| Formula | Symmetry | Case | Functional | Remark | Result |
|---|---|---|---|---|---|
| bixbyite In2O3 | Ia-3 | Mo on In's site, charge +2, spin 1/2, on the In site with 6 O at a mean 2.19 Å, about C2 symmetry, nucleus: In with 6 O at 2.17 to 2.22 Å, 5.12 Å from the atom with the most spin | DD-PBE0 on HSE06 geometries | - | CQ(¹¹⁵In) -82.8 MHz; Voronoi atomic spin population ρ 0.000 electrons |
| ZnGaInO₄ | P2/m | V(In)–N(O) center, Ga and Zn ordered in rows, charge -1, spin 1/2, on the In site with 6 O at a mean 2.19 Å and the O site with 1 Ga and 3 In at a mean 2.15 Å, about C1 symmetry, nucleus: In with 6 O at 2.08 to 2.31 Å, 3.11 Å from the atom with the most spin | HSE06 | this charge is never the stable one | CQ(¹¹⁵In) 181 MHz; quadrupolar asymmetry parameter ηQ 0.47; Voronoi atomic spin population ρ 0.002 electrons; atomic p spin population ρp (PAW sphere) 0.001 electrons; d-orbital spin population in the atom's PAW sphere 0.001 electrons |